When the band of the O-H stretch of weakly hydrogen-bonded OH bonded to Si (the higher in wavenumber of 2 such; 2 modes per cell) at the reacting site before the step O-H* + SiMe3(NMe2) → O-SiMe3* + HNMe2 on α-cristobalite SiO2(101) with 4.9 single silanols per nm² (1.6 nm² cell) is calculated with PBEsol (remark: such values missed their lab check in r2SCAN+rVV10), the intensity-weighted average harmonic wavenumber is 3589 cm^-1.